Relaxed structures from a DFT study of RuCp2 adsorbed on bare Cu(110)

They can include metastable forms and reference structures, such as a clean host or a free molecule. Learned potentials proposed many of the starting structures, and made any amorphous part.

A slab (C10Cu72H10Ru), relaxed in r2SCAN+rVV10 with the first 24 atoms held:
93
Lattice="10.07 0 0 0 10.6809 0 0 0 27" pbc="T T F"
Cu 1.259 1.78 5
Cu 3.776 1.78 5
Cu 6.294 1.78 5
Cu 8.811 1.78 5
Cu 1.259 5.34 5
Cu 3.776 5.34 5
Cu 6.294 5.34 5
Cu 8.811 5.34 5
Cu 1.259 8.901 5
Cu 3.776 8.901 5
Cu 6.294 8.901 5
Cu 8.811 8.901 5
Cu 0 0 6.259
Cu 2.518 0 6.259
Cu 5.035 0 6.259
Cu 7.553 0 6.259
Cu 0 3.56 6.259
Cu 2.518 3.56 6.259
Cu 5.035 3.56 6.259
Cu 7.553 3.56 6.259
Cu 0 7.121 6.259
Cu 2.518 7.121 6.259
Cu 5.035 7.121 6.259
Cu 7.553 7.121 6.259
Cu 1.26 1.78 7.508
Cu 3.776 1.78 7.51
Cu 6.293 1.78 7.508
Cu 8.812 1.78 7.506
Cu 1.258 5.343 7.507
Cu 3.776 5.339 7.512
Cu 6.295 5.343 7.507
Cu 8.811 5.346 7.502
Cu 1.258 8.896 7.506
Cu 3.776 8.899 7.512
Cu 6.295 8.896 7.506
Cu 8.812 8.894 7.497
Cu 0.002 -0.001 8.749
Cu 7.551 -0.001 8.749
Cu 2.519 0 8.756
Cu 5.034 0 8.756
Cu 0.001 3.561 8.752
Cu 2.517 3.559 8.758
Cu 5.035 3.559 8.758
Cu 7.552 3.56 8.752
Cu 0.001 7.118 8.793
Cu 2.518 7.118 8.755
Cu 5.034 7.118 8.755
Cu 7.552 7.118 8.793
Cu 8.811 5.339 10.05
Cu 8.811 8.905 10.032
Cu 1.265 1.777 10.061
Cu 3.776 1.781 10.066
Cu 6.287 1.777 10.06
Cu 8.811 1.775 10.055
Cu 1.26 5.338 10.065
Cu 3.776 5.327 10.065
Cu 6.293 5.338 10.065
Cu 1.264 8.902 10.057
Cu 3.776 8.911 10.065
Cu 6.289 8.903 10.056
Cu 0.001 0.004 11.183
Cu 2.518 0.002 11.202
Cu 5.035 0.002 11.202
Cu 7.551 0.004 11.183
Cu 7.554 3.544 11.184
Cu 10.069 3.544 11.184
Cu 2.515 3.556 11.204
Cu 5.038 3.556 11.204
Cu 0.015 7.133 11.245
Cu 2.536 7.12 11.182
Cu 5.016 7.119 11.181
Cu 7.537 7.133 11.245
H 0.104 5.782 13.387
H 7.467 5.76 13.376
C 8.089 6.643 13.449
C 9.538 6.655 13.455
C 7.639 7.995 13.688
C 9.963 8.013 13.698
H 6.611 8.32 13.739
H 0.916 8.354 13.755
C 8.794 8.826 13.84
H 8.785 9.895 13.998
Ru 8.799 7.316 15.401
H 7.456 5.161 16.848
H 0.081 5.177 16.863
C 8.084 6.024 17.008
C 9.511 6.032 17.016
C 7.633 7.36 17.239
C 9.944 7.373 17.252
H 0.898 7.707 17.314
H 6.605 7.682 17.289
C 8.783 8.193 17.392
H 8.776 9.256 17.578

A slab (C10Cu72H10Ru), relaxed in r2SCAN+rVV10 with the first 24 atoms held:
93
Lattice="10.07 0 0 0 10.6809 0 0 0 27" pbc="T T F"
Cu 1.259 1.78 5
Cu 3.776 1.78 5
Cu 6.294 1.78 5
Cu 8.811 1.78 5
Cu 1.259 5.34 5
Cu 3.776 5.34 5
Cu 6.294 5.34 5
Cu 8.811 5.34 5
Cu 1.259 8.901 5
Cu 3.776 8.901 5
Cu 6.294 8.901 5
Cu 8.811 8.901 5
Cu 0 0 6.259
Cu 2.518 0 6.259
Cu 5.035 0 6.259
Cu 7.553 0 6.259
Cu 0 3.56 6.259
Cu 2.518 3.56 6.259
Cu 5.035 3.56 6.259
Cu 7.553 3.56 6.259
Cu 0 7.121 6.259
Cu 2.518 7.121 6.259
Cu 5.035 7.121 6.259
Cu 7.553 7.121 6.259
Cu 1.259 1.778 7.512
Cu 3.777 1.776 7.506
Cu 6.294 1.774 7.496
Cu 8.81 1.776 7.506
Cu 1.259 5.341 7.509
Cu 3.775 5.341 7.508
Cu 6.294 5.341 7.506
Cu 8.812 5.341 7.508
Cu 1.259 8.899 7.512
Cu 3.777 8.903 7.507
Cu 6.294 8.906 7.503
Cu 8.81 8.903 7.508
Cu 5.032 3.56 8.749
Cu 7.554 3.56 8.749
Cu 0.001 3.561 8.755
Cu 2.515 3.561 8.755
Cu -0.001 7.12 8.758
Cu 2.517 7.12 8.758
Cu 5.034 7.121 8.753
Cu 7.553 7.121 8.752
Cu 0 10.678 8.754
Cu 2.516 10.678 8.755
Cu 5.034 10.678 8.79
Cu 7.553 10.678 8.794
Cu 6.293 1.785 10.029
Cu 1.258 1.79 10.064
Cu 3.77 1.783 10.055
Cu 8.815 1.782 10.056
Cu 1.258 5.342 10.066
Cu 3.77 5.339 10.061
Cu 6.293 5.336 10.056
Cu 8.816 5.338 10.061
Cu 1.258 8.888 10.065
Cu 3.775 8.898 10.066
Cu 6.293 8.899 10.051
Cu 8.811 8.898 10.066
Cu 2.498 0.001 11.183
Cu 5.018 0.013 11.239
Cu 7.565 0.013 11.247
Cu -0.001 3.562 11.201
Cu 2.516 3.562 11.201
Cu 5.032 3.564 11.182
Cu 7.552 3.563 11.183
Cu 2.519 7.117 11.205
Cu 5.036 7.107 11.187
Cu 7.551 7.104 11.184
Cu 10.066 7.117 11.205
Cu 0.018 10.679 11.181
H 7.424 9.234 13.359
H 4.741 9.579 13.439
C 6.915 10.184 13.448
C 5.478 10.371 13.477
C 7.528 0.792 13.668
H 8.588 0.991 13.711
C 5.224 1.089 13.725
H 4.25 1.55 13.784
C 6.483 1.757 13.836
H 6.623 2.817 13.991
Ru 6.328 0.266 15.408
H 7.31 8.595 16.84
H 4.662 9.087 16.926
C 6.849 9.556 17.008
C 5.447 9.816 17.054
C 7.535 0.111 17.213
H 8.605 0.247 17.233
C 5.263 0.533 17.287
H 4.317 1.043 17.373
C 6.555 1.136 17.388
H 6.755 2.181 17.563

A slab (C10Cu72H10Ru), relaxed in r2SCAN+rVV10 with the first 24 atoms held:
93
Lattice="10.07 0 0 0 10.6809 0 0 0 27" pbc="T T F"
Cu 1.259 1.78 5
Cu 3.776 1.78 5
Cu 6.294 1.78 5
Cu 8.811 1.78 5
Cu 1.259 5.34 5
Cu 3.776 5.34 5
Cu 6.294 5.34 5
Cu 8.811 5.34 5
Cu 1.259 8.901 5
Cu 3.776 8.901 5
Cu 6.294 8.901 5
Cu 8.811 8.901 5
Cu 0 0 6.259
Cu 2.518 0 6.259
Cu 5.035 0 6.259
Cu 7.553 0 6.259
Cu 0 3.56 6.259
Cu 2.518 3.56 6.259
Cu 5.035 3.56 6.259
Cu 7.553 3.56 6.259
Cu 0 7.121 6.259
Cu 2.518 7.121 6.259
Cu 5.035 7.121 6.259
Cu 7.553 7.121 6.259
Cu 1.259 1.775 7.51
Cu 3.776 1.778 7.513
Cu 6.294 1.774 7.509
Cu 8.811 1.773 7.501
Cu 1.26 5.34 7.507
Cu 3.776 5.34 7.513
Cu 6.292 5.34 7.506
Cu 8.811 5.34 7.5
Cu 1.259 8.906 7.51
Cu 3.776 8.903 7.513
Cu 6.294 8.907 7.509
Cu 8.811 8.908 7.501
Cu 0.001 3.555 8.75
Cu 7.55 3.555 8.75
Cu 0.001 7.125 8.75
Cu 7.55 7.126 8.75
Cu 0.001 0 8.777
Cu 2.518 0 8.764
Cu 5.033 0 8.763
Cu 7.551 0 8.787
Cu 2.518 3.555 8.759
Cu 5.034 3.554 8.757
Cu 2.518 7.126 8.759
Cu 5.034 7.127 8.757
Cu 8.81 1.782 10.047
Cu 6.28 5.34 10.047
Cu 8.812 5.34 10.034
Cu 8.81 8.898 10.047
Cu 1.257 1.779 10.072
Cu 3.775 1.78 10.075
Cu 6.294 1.778 10.07
Cu 1.269 5.34 10.05
Cu 3.773 5.34 10.061
Cu 1.257 8.902 10.072
Cu 3.775 8.901 10.075
Cu 6.294 8.904 10.069
Cu 2.516 0 11.209
Cu 5.031 0 11.205
Cu 10.063 -0.001 11.231
Cu 0.002 3.586 11.179
Cu 2.517 3.563 11.202
Cu 5.031 3.565 11.198
Cu 7.549 3.591 11.178
Cu 0.002 7.095 11.179
Cu 2.517 7.118 11.202
Cu 5.031 7.116 11.198
Cu 7.549 7.09 11.178
Cu 7.559 0.001 11.254
H 7.31 8.689 12.942
H 7.324 2.009 12.957
H 10.042 1.975 13.037
H 10.027 8.684 13.05
C 7.942 1.909 13.842
C 7.92 8.78 13.833
C 9.373 1.891 13.885
C 9.351 8.776 13.891
Ru 8.609 10.68 14.713
C 7.458 1.793 15.177
C 9.77 1.765 15.247
C 7.423 8.903 15.163
C 9.735 8.895 15.258
H 6.383 8.932 15.449
H 6.421 1.781 15.474
H 0.717 1.726 15.607
H 0.678 8.918 15.63
C 8.588 1.706 16.047
C 8.545 8.972 16.045
H 8.555 1.608 17.121
H 8.501 9.07 17.119

A slab (C10Cu72H10Ru), relaxed in r2SCAN+rVV10 with the first 24 atoms held:
93
Lattice="10.07 0 0 0 10.6809 0 0 0 27" pbc="T T F"
Cu 1.259 1.78 5
Cu 3.776 1.78 5
Cu 6.294 1.78 5
Cu 8.811 1.78 5
Cu 1.259 5.34 5
Cu 3.776 5.34 5
Cu 6.294 5.34 5
Cu 8.811 5.34 5
Cu 1.259 8.901 5
Cu 3.776 8.901 5
Cu 6.294 8.901 5
Cu 8.811 8.901 5
Cu 0 0 6.259
Cu 2.518 0 6.259
Cu 5.035 0 6.259
Cu 7.553 0 6.259
Cu 0 3.56 6.259
Cu 2.518 3.56 6.259
Cu 5.035 3.56 6.259
Cu 7.553 3.56 6.259
Cu 0 7.121 6.259
Cu 2.518 7.121 6.259
Cu 5.035 7.121 6.259
Cu 7.553 7.121 6.259
Cu 1.259 1.781 7.51
Cu 3.776 1.781 7.509
Cu 6.294 1.781 7.506
Cu 8.813 1.781 7.509
Cu 1.259 5.339 7.512
Cu 3.778 5.343 7.507
Cu 6.294 5.345 7.503
Cu 8.81 5.343 7.507
Cu 1.259 8.899 7.512
Cu 3.777 8.897 7.506
Cu 6.294 8.895 7.495
Cu 8.811 8.897 7.505
Cu 5.034 0.001 8.749
Cu 7.555 0.001 8.749
Cu 0.002 0.001 8.755
Cu 2.517 0.001 8.755
Cu 0 3.56 8.759
Cu 2.519 3.56 8.759
Cu 5.035 3.561 8.753
Cu 7.554 3.561 8.753
Cu 0.001 7.118 8.755
Cu 2.517 7.118 8.755
Cu 5.035 7.118 8.791
Cu 7.554 7.118 8.791
Cu 6.295 8.906 10.026
Cu 1.26 1.783 10.066
Cu 3.771 1.78 10.062
Cu 6.294 1.777 10.057
Cu 8.818 1.779 10.062
Cu 1.26 5.328 10.065
Cu 3.777 5.339 10.067
Cu 6.295 5.34 10.053
Cu 8.812 5.339 10.067
Cu 1.26 8.911 10.064
Cu 3.772 8.903 10.055
Cu 8.818 8.903 10.054
Cu 0.001 0.003 11.201
Cu 2.518 0.003 11.201
Cu 5.034 0.004 11.181
Cu 7.555 0.004 11.181
Cu 5.037 3.547 11.188
Cu 7.552 3.547 11.187
Cu 2.521 3.558 11.205
Cu 10.068 3.558 11.205
Cu 0.019 7.12 11.182
Cu 2.501 7.12 11.183
Cu 5.022 7.135 11.242
Cu 7.568 7.135 11.242
H 4.936 5.901 13.425
H 7.642 5.876 13.418
C 5.573 6.775 13.474
C 7.022 6.761 13.471
C 5.149 8.137 13.694
C 7.472 8.116 13.688
H 8.501 8.44 13.728
H 4.127 8.481 13.738
C 6.319 8.952 13.819
H 6.329 10.022 13.962
Ru 6.309 7.476 15.412
H 7.606 5.331 16.918
H 4.911 5.408 16.934
C 6.997 6.212 17.053
C 5.571 6.252 17.062
C 7.479 7.543 17.246
C 5.168 7.609 17.26
H 8.514 7.844 17.287
H 4.153 7.969 17.313
C 6.348 8.406 17.376
H 6.379 9.473 17.531

A slab (C10Cu72H10Ru), relaxed in r2SCAN+rVV10 with the first 24 atoms held:
93
Lattice="10.07 0 0 0 10.6809 0 0 0 27" pbc="T T F"
Cu 1.259 1.78 5
Cu 3.776 1.78 5
Cu 6.294 1.78 5
Cu 8.811 1.78 5
Cu 1.259 5.34 5
Cu 3.776 5.34 5
Cu 6.294 5.34 5
Cu 8.811 5.34 5
Cu 1.259 8.901 5
Cu 3.776 8.901 5
Cu 6.294 8.901 5
Cu 8.811 8.901 5
Cu 0 0 6.259
Cu 2.518 0 6.259
Cu 5.035 0 6.259
Cu 7.553 0 6.259
Cu 0 3.56 6.259
Cu 2.518 3.56 6.259
Cu 5.035 3.56 6.259
Cu 7.553 3.56 6.259
Cu 0 7.121 6.259
Cu 2.518 7.121 6.259
Cu 5.035 7.121 6.259
Cu 7.553 7.121 6.259
Cu 1.255 1.778 7.5
Cu 3.781 1.767 7.501
Cu 6.301 1.776 7.514
Cu 8.811 1.775 7.509
Cu 1.255 5.34 7.479
Cu 3.786 5.34 7.504
Cu 6.297 5.34 7.521
Cu 8.81 5.34 7.468
Cu 1.255 8.903 7.5
Cu 3.781 8.914 7.501
Cu 6.301 8.905 7.514
Cu 8.811 8.906 7.509
Cu 2.507 0 8.745
Cu 2.529 3.545 8.73
Cu 2.529 7.136 8.729
Cu 5.054 0 8.762
Cu 7.564 0 8.78
Cu 10.06 0 8.764
Cu 0.003 3.544 8.781
Cu 5.036 3.541 8.765
Cu 7.551 3.542 8.78
Cu 0.003 7.137 8.782
Cu 5.036 7.14 8.765
Cu 7.551 7.139 8.779
Cu 8.801 5.34 9.902
Cu 3.786 1.751 10.047
Cu 1.296 5.34 9.966
Cu 3.798 5.34 10.04
Cu 6.276 5.34 10.037
Cu 3.787 8.93 10.047
Cu 1.238 1.773 10.062
Cu 6.318 1.788 10.089
Cu 8.806 1.825 10.1
Cu 1.238 8.908 10.062
Cu 6.318 8.893 10.089
Cu 8.806 8.856 10.101
Cu 2.516 3.522 11.11
Cu 2.515 7.16 11.11
Cu 2.511 0 11.195
Cu 5.048 0 11.209
Cu 7.568 0 11.209
Cu 10.055 0 11.193
Cu 5.039 3.508 11.228
Cu 5.039 7.173 11.228
Cu 7.545 3.67 11.314
Cu 10.067 3.659 11.254
Cu 7.545 7.011 11.313
Cu 10.066 7.021 11.255
Ru 6.032 5.34 12.703
H 2.989 5.348 12.882
C 9.104 4.159 13.128
C 9.101 6.518 13.13
C 0.368 4.616 13.173
C 8.184 5.337 13.244
C 0.367 6.064 13.173
H 8.809 3.178 13.491
H 1.217 4.019 13.487
C 3.878 5.345 13.495
H 1.214 6.663 13.489
H 8.804 7.497 13.493
H 4.263 3.159 13.801
H 4.273 7.53 13.802
C 4.566 4.185 13.958
C 4.571 6.502 13.958
H 7.905 5.335 14.308
C 5.671 4.622 14.74
C 5.675 6.06 14.74
H 6.365 3.979 15.26
H 6.371 6.7 15.26

A slab (C10Cu72H10Ru), relaxed in r2SCAN+rVV10 with the first 24 atoms held:
93
Lattice="10.07 0 0 0 10.6809 0 0 0 27" pbc="T T F"
Cu 1.259 1.78 5
Cu 3.776 1.78 5
Cu 6.294 1.78 5
Cu 8.811 1.78 5
Cu 1.259 5.34 5
Cu 3.776 5.34 5
Cu 6.294 5.34 5
Cu 8.811 5.34 5
Cu 1.259 8.901 5
Cu 3.776 8.901 5
Cu 6.294 8.901 5
Cu 8.811 8.901 5
Cu 0 0 6.259
Cu 2.518 0 6.259
Cu 5.035 0 6.259
Cu 7.553 0 6.259
Cu 0 3.56 6.259
Cu 2.518 3.56 6.259
Cu 5.035 3.56 6.259
Cu 7.553 3.56 6.259
Cu 0 7.121 6.259
Cu 2.518 7.121 6.259
Cu 5.035 7.121 6.259
Cu 7.553 7.121 6.259
Cu 1.267 1.787 7.496
Cu 3.783 1.781 7.511
Cu 6.286 1.778 7.518
Cu 8.805 1.792 7.497
Cu 1.266 5.334 7.495
Cu 3.783 5.34 7.511
Cu 6.287 5.343 7.518
Cu 8.806 5.33 7.496
Cu 1.266 8.901 7.471
Cu 3.784 8.901 7.481
Cu 6.29 8.901 7.539
Cu 8.801 8.901 7.495
Cu 10.062 0.019 8.716
Cu 0.009 3.561 8.738
Cu 10.062 7.102 8.716
Cu 2.522 0.015 8.76
Cu 5.044 0.011 8.822
Cu 7.552 0.016 8.771
Cu 2.538 3.561 8.761
Cu 5.032 3.561 8.782
Cu 7.533 3.561 8.762
Cu 2.522 7.106 8.758
Cu 5.045 7.111 8.821
Cu 7.552 7.106 8.771
Cu 1.23 8.9 9.949
Cu 3.8 8.9 9.923
Cu 1.286 1.789 10.048
Cu 8.802 1.807 10.04
Cu 1.284 5.333 10.047
Cu 8.8 5.315 10.041
Cu 8.795 8.902 10.007
Cu 3.803 1.738 10.103
Cu 6.277 1.76 10.104
Cu 3.803 5.385 10.103
Cu 6.275 5.363 10.106
Cu 6.297 8.903 10.092
Cu 0.011 0.031 11.083
Cu 0.008 7.09 11.083
Cu 7.561 0.029 11.229
Cu 0.013 3.561 11.183
Cu 2.54 3.562 11.185
Cu 5.034 3.561 11.211
Cu 7.547 3.561 11.204
Cu 7.554 7.096 11.228
Cu 2.536 7.189 11.197
Cu 2.541 10.607 11.198
Cu 5.042 7.249 11.456
Cu 5.051 10.569 11.453
Ru 6.683 8.905 12.831
H 1.352 8.969 13.029
C 2.433 8.954 13.013
H 9.463 7.577 13.066
C 3.221 7.769 13.088
C 3.26 10.105 13.109
H 9.421 10.297 13.106
H 2.881 0.381 13.458
H 2.805 6.83 13.451
C 4.582 8.175 13.505
C 8.712 8.203 13.543
C 4.606 9.646 13.518
C 8.693 9.633 13.565
H 4.979 7.587 14.323
C 7.693 7.728 14.417
H 5.013 10.204 14.352
C 7.662 10.049 14.456
H 7.474 6.692 14.626
H 7.412 0.39 14.697
C 7.056 8.87 14.983
H 6.238 8.848 15.689

A slab (C10Cu72H10Ru), relaxed in rev-vdW-DF2 with the first 24 atoms held:
93
Lattice="10.204 0 0 0 10.8229 0 0 0 27.3591" pbc="T T F"
Cu 1.276 1.804 5.066
Cu 3.826 1.804 5.066
Cu 6.378 1.804 5.066
Cu 8.928 1.804 5.066
Cu 1.276 5.411 5.066
Cu 3.826 5.411 5.066
Cu 6.378 5.411 5.066
Cu 8.928 5.411 5.066
Cu 1.276 9.019 5.066
Cu 3.826 9.019 5.066
Cu 6.378 9.019 5.066
Cu 8.928 9.019 5.066
Cu 0 0 6.342
Cu 2.551 0 6.342
Cu 5.102 0 6.342
Cu 7.653 0 6.342
Cu 0 3.607 6.342
Cu 2.551 3.607 6.342
Cu 5.102 3.607 6.342
Cu 7.653 3.607 6.342
Cu 0 7.216 6.342
Cu 2.551 7.216 6.342
Cu 5.102 7.216 6.342
Cu 7.653 7.216 6.342
Cu 1.27 1.8 7.602
Cu 3.829 1.789 7.602
Cu 6.382 1.797 7.615
Cu 8.927 1.797 7.609
Cu 1.27 5.412 7.578
Cu 3.836 5.411 7.602
Cu 6.38 5.411 7.623
Cu 8.927 5.412 7.572
Cu 1.27 9.022 7.602
Cu 3.829 9.033 7.602
Cu 6.382 9.025 7.615
Cu 8.927 9.024 7.61
Cu 2.559 3.591 8.837
Cu 2.559 7.232 8.838
Cu 5.116 -0.001 8.88
Cu 5.101 3.587 8.878
Cu 7.649 3.586 8.889
Cu 10.202 3.592 8.901
Cu 5.101 7.235 8.878
Cu 7.648 7.236 8.889
Cu 10.202 7.231 8.903
Cu 2.54 10.821 8.864
Cu 7.662 10.822 8.895
Cu 10.193 10.822 8.878
Cu 8.906 5.411 10.043
Cu 1.304 5.412 10.097
Cu 1.249 1.796 10.196
Cu 3.838 1.779 10.185
Cu 6.396 1.811 10.222
Cu 8.921 1.846 10.233
Cu 3.839 5.411 10.162
Cu 6.357 5.41 10.168
Cu 1.248 9.024 10.199
Cu 3.838 9.042 10.186
Cu 6.396 9.011 10.223
Cu 8.921 8.974 10.237
Cu 2.546 3.573 11.247
Cu 2.546 7.249 11.248
Cu 2.543 -0.001 11.346
Cu 10.186 0 11.347
Cu 5.112 0 11.362
Cu 7.664 -0.001 11.362
Cu 5.106 3.575 11.377
Cu 7.637 3.703 11.442
Cu 10.192 3.713 11.402
Cu 7.635 7.118 11.442
Cu 10.189 7.103 11.41
Cu 5.107 7.244 11.378
Ru 6.199 5.406 12.868
H 3.135 5.453 13.037
C 9.274 4.214 13.345
C 0.403 4.673 13.355
C 0.396 6.126 13.361
C 9.262 6.572 13.358
C 8.352 5.388 13.468
H 1.273 4.071 13.627
H 1.259 6.736 13.634
H 8.98 3.217 13.684
C 4.031 5.432 13.653
H 8.959 7.564 13.7
H 4.377 3.226 13.948
H 4.447 7.619 13.997
C 4.702 4.253 14.107
C 4.738 6.579 14.136
H 8.057 5.378 14.534
C 5.816 4.667 14.898
C 5.838 6.111 14.915
H 6.499 4.003 15.424
H 6.541 6.74 15.456

A slab (C10Cu72H10Ru), relaxed in vdW-DF2 with the first 24 atoms held:
93
Lattice="10.6168 0 0 0 11.2608 0 0 0 28.4661" pbc="T T F"
Cu 1.327 1.877 5.271
Cu 3.981 1.877 5.271
Cu 6.636 1.877 5.271
Cu 9.289 1.877 5.271
Cu 1.327 5.63 5.271
Cu 3.981 5.63 5.271
Cu 6.636 5.63 5.271
Cu 9.289 5.63 5.271
Cu 1.327 9.384 5.271
Cu 3.981 9.384 5.271
Cu 6.636 9.384 5.271
Cu 9.289 9.384 5.271
Cu 0 0 6.599
Cu 2.655 0 6.599
Cu 5.308 0 6.599
Cu 7.963 0 6.599
Cu 0 3.753 6.599
Cu 2.655 3.753 6.599
Cu 5.308 3.753 6.599
Cu 7.963 3.753 6.599
Cu 0 7.508 6.599
Cu 2.655 7.508 6.599
Cu 5.308 7.508 6.599
Cu 7.963 7.508 6.599
Cu 1.326 1.901 7.908
Cu 3.971 1.879 7.919
Cu 6.633 1.87 7.927
Cu 9.296 1.877 7.916
Cu 1.327 5.615 7.911
Cu 3.976 5.618 7.933
Cu 6.633 5.624 7.899
Cu 9.291 5.621 7.925
Cu 1.326 9.377 7.912
Cu 3.976 9.39 7.92
Cu 6.632 9.39 7.921
Cu 9.291 9.391 7.919
Cu 0.009 0.005 9.208
Cu 2.639 0.005 9.208
Cu 5.3 -0.001 9.223
Cu 5.295 3.733 9.223
Cu 7.968 3.733 9.22
Cu 2.655 7.501 9.218
Cu 5.293 7.521 9.212
Cu 7.967 7.522 9.211
Cu 10.611 7.502 9.214
Cu 7.962 11.258 9.221
Cu 2.655 3.75 9.313
Cu 10.607 3.751 9.297
Cu 6.625 5.646 10.491
Cu 1.321 1.877 10.593
Cu 3.986 1.879 10.621
Cu 6.629 1.867 10.629
Cu 9.269 1.875 10.612
Cu 1.322 5.613 10.584
Cu 3.961 5.614 10.647
Cu 9.293 5.621 10.623
Cu 1.322 9.39 10.614
Cu 3.978 9.385 10.61
Cu 6.63 9.382 10.619
Cu 9.281 9.385 10.609
Cu 5.325 3.77 11.818
Cu 7.931 3.776 11.812
Cu 0.011 7.521 11.76
Cu 2.631 7.522 11.768
Cu 5.269 7.516 11.805
Cu 7.993 7.513 11.801
Cu 2.653 11.247 11.764
Cu 10.604 11.248 11.764
Cu 5.3 11.253 11.791
Cu 7.958 11.252 11.789
Cu 2.682 3.711 11.926
Cu 10.558 3.722 11.889
Ru 6.627 5.692 13.089
H 1.769 1.866 14.03
C 1.57 2.927 14.04
C 0.261 3.53 14.062
C 2.536 3.957 14.215
H 9.969 2.972 14.251
C 0.455 4.936 14.317
H 3.584 3.79 14.408
C 1.826 5.194 14.394
H 10.291 5.673 14.408
H 2.27 6.168 14.542
C 6.349 6.998 14.946
H 6.095 8.044 14.906
C 5.42 5.905 15.002
H 4.349 5.993 15.02
C 7.674 6.452 14.979
H 8.589 7.022 14.972
H 8.385 4.331 15.147
C 6.173 4.686 15.089
C 7.565 5.024 15.068
H 5.77 3.691 15.182
